Calculated properties

Formula; Symmetry; Case; Theory; Calculated band gap [eV]
NiCu3Ag2; P-3m1; +2% uniaxial strain along [0001]; HSE06; 0.0
monoclinic ordered Hf0.5Zr0.5S2; P2/m; -1% uniaxial deformation along [010]; CAM-B3LYP; 4.4